Calculated properties

Task: estimate the DFT (LDA) result for a 2D sheet of BiSbSeTe2 (bilayer, one layer rotated by 180°, Te directly above Se) (remark: doubtful).
Answer: VBM depth below vacuum 5.7 eV

Task: estimate the DFT-r2SCAN result for a sheet of InGaS2 (two layers, parallel, S over a hollow) (remark: doubtful).
Answer: VBM depth below vacuum 6.6 eV

Task: estimate the PBE+D3(BJ) result for a 2D sheet of WSeTe (bilayer, 0° twist, Te at the hollow site) (remark: doubtful).
Answer: VBM depth below vacuum 5.3 eV

Q: What does PBE+D3(BJ) give for a 2D sheet of BiSbTe3 (bilayer, one layer rotated by 180°, Te directly above Sb)?
A: The VBM depth below vacuum is 4.8 eV.

Q: What does LDA+SOC give for a 2D sheet of ordered GaTe0.5Se0.5 (bilayer, 0° twist, Te at the hollow site) (remark: doubtful)?
A: The VBM depth below vacuum is 5.4 eV.

Task: estimate the DFT-PBE result for a 2D sheet of WSTe (bilayer, one layer rotated by 180°, S directly above Te) (remark: doubtful).
Answer: VBM depth below vacuum 3.0 eV

Q: What does DFT-r2SCAN give for a 2D sheet of molybdenum(IV) sulfide (two monolayers in the same orientation, sulfur above molybdenum) (remark: doubtful)?
A: The VBM depth below vacuum is 5.6 eV.

Task: estimate the DFT (LDA) result for a 2D sheet of hafnium disulphide (bilayer, 0° twist, S atop S).
Answer: VBM depth below vacuum 6.4 eV

Q: What does DFT (LDA) give for a 2D sheet of molybdenum(IV) telluride (two monolayers stacked with a 180° twist, tellurium above tellurium)?
A: The VBM depth below vacuum is 5.1 eV.

Q: What does PBE+D3(BJ) give for a sheet of MoSe2 (two layers, turned 180°, Se over a hollow)?
A: The VBM depth below vacuum is 5.1 eV.

Task: estimate the DFT-HSE06 result for a 2D sheet of MoSeTe (bilayer, one layer rotated by 180°, Se directly above Te) (remark: doubtful).
Answer: VBM depth below vacuum 4.5 eV

Task: estimate the PBEsol+D3(BJ) result for a 2D sheet of tin(IV) sulfide (two monolayers in the same orientation, sulfur above tin).
Answer: VBM depth below vacuum 7.0 eV

Q: What does PBE+D3(BJ) give for a sheet of InGaSeTe (two layers, parallel, Se over Te) (remark: doubtful)?
A: The VBM depth below vacuum is 4.6 eV.

Q: What does DFT (LDA) give for a sheet of MoSSe (two layers, parallel, S over a hollow) (remark: doubtful)?
A: The VBM depth below vacuum is 4.7 eV.

Task: estimate the PBE+D3(BJ) result for a 2D sheet of BiSbSe2Te (two monolayers in the same orientation, selenium above antimony).
Answer: VBM depth below vacuum 5.3 eV

Q: What does rev-vdW-DF2 give for a 2D sheet of GeBiSbSe4 (remark: doubtful)?
A: The VBM depth below vacuum is 5.1 eV.

Task: estimate the revPBE+D3(BJ) result for a 2D sheet of gallium(II) selenide (bilayer, 0° twist, Se at the hollow site).
Answer: VBM depth below vacuum 5.3 eV

Task: estimate the DFT-r2SCAN result for a sheet of BiAsSe2Te (two layers, turned 180°, Te over Se) (remark: doubtful).
Answer: VBM depth below vacuum 5.9 eV

Q: What does r²SCAN+rVV10 give for a 2D sheet of Hf2N2IBr (two monolayers in the same orientation, iodine above bromine) (remark: doubtful)?
A: The VBM depth below vacuum is 5.6 eV.

Task: estimate the DFT-HSE06 result for a 2D sheet of indium(II) selenide (two monolayers in the same orientation, selenium above indium).
Answer: VBM depth below vacuum 6.1 eV

Q: What does DFT (LDA) give for a 2D sheet of Sb2SeTe2 (two monolayers in the same orientation, selenium above tellurium) (remark: doubtful)?
A: The VBM depth below vacuum is 4.5 eV.

Task: estimate the DFT (LDA) result for a 2D sheet of platinum(IV) selenide (2L, θ = 0°, Se aligned over a deeper Se atom).
Answer: VBM depth below vacuum 4.9 eV

Task: estimate the DFT-HSE06 result for a 2D sheet of ordered AlSe0.5S0.5.
Answer: VBM depth below vacuum 6.6 eV

Task: estimate the r²SCAN+rVV10 result for a 2D sheet of WSSe (remark: doubtful).
Answer: VBM depth below vacuum 6.0 eV